With HSE, we obtain for BaAg2CuF6 [P21/c] a theoretical bandgap energy of 3.66 eV.